Calculated properties

| Formula | Space group | System | Theory | Remark | Result |
|---|---|---|---|---|---|
| substrate-free ZrO2 film 6 cation layers thick, cut parallel to the (101) plane of the tetragonal P42/nmc crystal | - | indexed on a 3.6 × 3.6 × 5.2 Å cell, clean surfaces, 1 Sn substituting for Zr per 45 Å² cell, dopants in the subsurface cation layer | r2SCAN+rVV10 | not checked against measurements | mean change on doping in the bond vectors of cation layer 1 (counted from the face near the dopants) 0.17 Å; mean change on doping in the bond vectors of cation layer 2 (counted from the face near the dopants) 0.12 Å; mean change on doping in the bond vectors of cation layer 3 (counted from the face near the dopants) 0.05 Å; mean change on doping in the bond vectors of cation layer 4 (counted from the face near the dopants) 0.02 Å; mean change on doping in the bond vectors of cation layer 5 (counted from the face near the dopants) 0.01 Å; mean change on doping in the bond vectors of cation layer 6 (counted from the face near the dopants) 0.00 Å |
| wurtzite GaN | P63mc | F on N's site next to Li on Ga's site, charge 0, Cs symmetry, local vibrational mode: the highest of 6, mostly of atoms other than the defect's Li and F | r2SCAN | may lie within the host's longitudinal optical band | share of the mode's kinetic energy (on an N 1.96 Å from the defect's Li, the higher in share of 2 such) 0.30; share of the mode's kinetic energy (on an N 1.96 Å from the defect's Li, the lower in share of 2 such) 0.28; share of the mode's kinetic energy (on an N 1.97 Å from the defect's Li) 0.03 |
| HfSiO4 | I41/amd | F on O's site next to a vacancy of O, charge 0, spin 1/2, about Cs symmetry, nucleus: Hf with 6 O at 2.09 to 2.26 Å and 1 F at 2.27 Å, 3.05 Å from the atom with the most spin | HSE06 | hardly checked against measurements for such a metal; this charge is never the stable one; the orbital term is left out, and may be large; the isotropic part lacks core polarization | isotropic ¹⁷⁷Hf hyperfine coupling a 129 MHz; axial ¹⁷⁷Hf hyperfine coupling b (A∥ = a + 2b) 8.78 MHz |
| α-cristobalite SiO2(101) with a single-silanol density of 4.9 nm⁻² | - | reaction O-H* + SiI4 → O-SiI3* + HI (first ligand exchange), 1.63 nm² surface cell | transition-state theory on RPBE//r2SCAN+rVV10 | r2SCAN+rVV10 missed its lab check on barriers | log10 of the rate of crossing the barrier in s⁻¹ (from the gas at 1 Torr, per free site, 100 °C) -22.6; log10 of the rate of crossing the barrier in s⁻¹ (from the gas at 1 Torr, per free site, 200 °C) -18.0; log10 of the rate of crossing the barrier in s⁻¹ (from the gas at 1 Torr, per free site, 300 °C) -15.0; log10 of the rate of crossing the barrier in s⁻¹ (from the gas at 1 Torr, per free site, 400 °C) -12.8 |
| the reaction SiH2I2* → SiHI2* + H* on Si-terminated NbSi2(10-12) precovered with 16.3 F per nm² | - | 1.53 nm² cell | optB88-vdW//rev-vdW-DF2 | the same calculation in rev-vdW-DF2 missed its lab check on clean surfaces' barriers; the surface itself rearranges; it may split as it lands; the layer has a lower arrangement that the search missed; the layer rearranges into a higher form than its reference, and a lower one may exist; may include a further rebuilding of the surface; only an estimate, as no saddle converged | activation barrier from the adsorbed reactant 2.17 eV |
| Al2O3 (amorphous, bare surface) | - | C atom (in C5H7O2; bonded to O and 2 C; one of 2 alike) of reacted acetylacetone (enol) (split into C5H7O2 (on Al) and H (on O)), θ = 0.90 nm⁻² | HSE06 ΔSCF on r2SCAN+rVV10 geometries | not checked against measurements; one small patch, and a learned potential made the glass; other products may be lower; less sure, as electrons probably drifted into a level that the hole pulls down | core-level C 1s binding-energy shift (relative to C bonded to O and 2 C in gaseous Hacac, C-O 1.25 Å, C-C 1.43 to 1.50 Å) 0.52 eV |
| (0001) face of beta-Si3N4 carrying 6.0 NH2 and 6.0 NH groups per square nanometer | - | etch step (*N)2(*NH)SiCl + HCl(g) + H2O(g) → (*N)(*NH)SiCl2 + *NH + H2O(g) (HCl breaking the Si-N back bond (to *N), with H2O as the proton's relay), 1.50 nm² supercell | RPBE//r2SCAN+rVV10 | not checked against measurements; a better way to the gas may need less | desorption energy of the gaseous product 0.21 eV |
| elementary step MoO2Br* + * → MoO2* + Br* on Mo5Si3(110) with Si termination | - | - | harmonic transition-state theory on rev-vdW-DF2 | this method missed its lab check on barriers; no saddle, and the path may rise further | log10 of the forward rate constant in s⁻¹ (200 °C) 8.8; log10 of the forward rate constant in s⁻¹ (300 °C) 9.6; log10 of the forward rate constant in s⁻¹ (400 °C) 10.1; log10 of the backward rate constant in s⁻¹ (300 °C, per site at unit coverages) 8.9 |
| Al(N(CH3)2)2(acac)* → Al(N(CH3)2)(acac)* + N(CH3)2* on the Al/Ru-terminated RuAl(110) surface | - | acac: acetylacetonate | RPBE//rev-vdW-DF2 | the reactant is unbound in this method, so this means little | activation barrier from the adsorbed reactant 0.88 eV |
| molybdenum carbide (Mo2C) | Pbcn | sulfur trapped by the carbon vacancy | PBEsol on rescaled r2SCAN geometries | not checked against measurements; the lowest interstitial has a host atom off its site, which may take a high barrier to reach; in the undisturbed crystal it would dissolve less, bind to vacancies more strongly and perhaps move faster | log10 of the vacancies per host atom needed to trap half of the S (100 °C) -27.5; log10 of the vacancies per host atom needed to trap half of the S (400 °C) -15.2; log10 of the vacancies per host atom needed to trap half of the S (800 °C) -9.4 |
| tetragonal rutile SnO2 | - | Ta-vacancy pair (Ta_Sn–v_Sn), charge -2, spin 1/2, about C1 symmetry, nucleus: Ta with 6 O at 1.82 to 2.15 Å, part of the defect, 5.03 Å from the atom with the most spin | DD-PBE0 on HSE06 geometries | transition-metal guests' couplings missed their lab check; the isotropic part lacks core polarization | axial ¹⁸¹Ta hyperfine coupling b (A∥ = a + 2b) 0.08 MHz |
| gaseous LuO | - | name: lutetium monoxide | binary-encounter-Bethe (BEB) theory on G0W0 levels//ωB97X-D3(BJ) | not checked against measurements | peak total electron-impact ionization cross section 7.34 Å²; electron energy at the peak of the ionization cross section 81 eV |
| Pt_Si in the vicinity of the SiO2/Si(001) interface | - | located in Si, interface 1 at a distance of 3.6 Å | HSE06 | one site in one model; shallow levels aren't counted | stable charge with the Fermi level at the VBM of Si 0.00 e; stable charge with the Fermi level at the CBM of Si -1 e |
| amorphous 1:2:1 indium-gallium-zinc oxide | - | O atom (bonded to 2 In and 1 Ga at 1.94 to 2.09 Å), quenched structure 5, no defects | LAK on r2SCAN geometries | such values missed their lab check; a learned potential made the glass | quadrupole coupling C_Q of ¹⁷O 5.24 MHz |
| diamond cubic Si | Fd-3m | Zn-Ni pair (Zn_Si–Ni_i), charge -1, spin 1/2, about Cs symmetry, nucleus: Si with 4 Si at 2.33 to 2.36 Å, 4.52 Å from the atom with the most spin, mean of 2 alike | HSE06 | the isotropic part lacks core polarization | isotropic ²⁹Si hyperfine coupling a -27.9 MHz; axial ²⁹Si hyperfine coupling b (A∥ = a + 2b) -3.61 MHz |
| fluorinated monoclinic HfO2(-111) surface at a F coverage of 18.3 nm⁻² | - | reaction Hf(PEt3)* + 4 F* → Hf vacancy + HfF4(PEt3)(g) at a top Hf atom (originally bonded to 6 F; already out on the surface, 6.3 Å from its lattice site), 1.31 nm² cell of a rebuilt version of the surface | HSE06-D3(BJ)//r2SCAN+rVV10 | not checked against measurements; the surface has many rebuilt forms, and lower ones may exist; the surface is metastable, as it has a lower form | desorption energy of the etch product 3.50 eV |
| Mo | Im-3m | cleavage through a sheet of Ti on Mo sites in the (100) plane, 2.52 Ti per nm² or 1 per 4 primitive cells of the plane, neutral cell, cut between atomic planes 1.58 Å apart | r2SCAN+rVV10 on r2SCAN geometries | the same calculation in r2SCAN missed its lab check; r2SCAN probably overstates the clean faces' magnetism | change in the relaxed work of separation per Ti atom (its segregation energy from the crystal to the new surface, negative if it embrittles) -0.10 eV; relative change in the relaxed work of separation (from the pure crystal's) -0.6 % |
| ordered AlSb0.75As0.25 | P-43m | substitutional Sn impurity at the Sb site, alloy with ordered site occupancies | r2SCAN+rVV10 | the spin is unsure | unpaired electrons (charge 0) 1; unpaired electrons (charge -1) 0.0; local moment on the Sn atom (charge 0, in its PAW sphere) 0.20 μB |
| O vacancy in amorphous In-Ga-Sn-Zn oxide (In:Ga:Sn:Zn = 2:1:1:2) | - | - | r2SCAN | a learned potential made the glass; not checked against measurements; the RPA puts such levels lower in energy; some of its traps are shallow in r2SCAN, and may ionise in a larger cell | standard deviation over sites of the transition level (+2/0) 0.34 eV; standard deviation over sites of the transition level (+2/0, after any downhill hop at each charge) 0.26 eV; standard deviation over sites of the transition level (+2/0, with both charges kept at one site) 0.38 eV |
| amorphous 2:1:3 indium-gallium-zinc oxide | - | In atom (bonded to 6 O at 2.15 to 2.30 Å), quenched structure 4, no defects | r2SCAN with semicore states | such values missed their lab check, which had only other elements; a learned potential made the glass | quadrupole coupling C_Q of ¹¹⁵In 186 MHz |
| amorphous In-Ga mixed oxide with a molar In-to-Ga ratio of 1:1 | - | O atom (bonded to 3 In; 3.18 Å from the defect) at an O vacancy holding two H (charge +2; as one H on metal and a hydroxyl; the missing O was bonded to 2 In and 2 Ga; nearest metals Ga at 2.0 Å, In at 2.3 Å, Ga at 2.3 Å, In at 3.0 Å and In at 3.3 Å) | r2SCAN | not checked against measurements; a learned potential made the glass; without the cell's charged background, about 0.2 eV higher per unit of positive charge; with the core hole its sign may differ | initial-state O 1s binding-energy shift (relative to its element's mean in the defect-free film) -0.33 eV; initial-state O 1s binding-energy shift (relative to the same atom without the defect) -0.13 eV |
| clean GaSb(110) surface | - | reaction GeH4(g) → GeH3* + H* (dissociative adsorption; GeH3 goes to the Ga atom and H to the Sb atom) at two bonded surface atoms (bare Ga and bare Sb), surface cell area 1.58 nm² | transition-state theory on r2SCAN+rVV10 | this method missed its lab check on barriers | log10 of the rate of crossing the barrier in s⁻¹ (from the gas at 1 Torr, per free site, 400 °C) -1.6; log10 of the rate of crossing the barrier in s⁻¹ (from the gas at 1 Torr, per free site, 550 °C) -0.6; log10 of the rate of crossing the barrier in s⁻¹ (from the gas at 1 Torr, per free site, 700 °C) 0.1; log10 of the rate constant of crossing the barrier in s⁻¹ (from the adsorbed state, 400 °C) 5.4; log10 of the rate constant of crossing the barrier in s⁻¹ (from the adsorbed state, 550 °C) 6.7; log10 of the rate constant of crossing the barrier in s⁻¹ (from the adsorbed state, 700 °C) 7.6 |
| otherwise adsorbate-free InN(10-10) surface | - | reaction NH2* → NH* + H* (decomposition of an adsorbed fragment; the group's H moves to a surface N atom that is three or more bonds from its site, and its N atom bonds to a surface In atom that is two bonds from its site) at two bonded surface atoms (In-NH2 and N-H), surface cell area 1.61 nm² | r2SCAN+rVV10 | the surface rearranged as it relaxed | Bader charge of the reacting In atom at the transition state 1.55 e; Bader charge of the reacting H atom at the transition state 0.45 e |
| monoclinic HfO2 | P21/c | Ca-Cu pair (Ca_Hf–Cu_i), charge 0, spin 1/2, about C1 symmetry, nucleus: O with 1 Cu at 1.90 Å, 2 Hf at 2.05 to 2.13 Å and 1 Ca at 2.32 Å, 1.9 Å from the atom with the most spin | r2SCAN on HSE06 geometries | - | quadrupole coupling eQVzz/h of ¹⁷O -3.87 MHz; net spin on the atom (in its Voronoi cell) 0.104 electrons |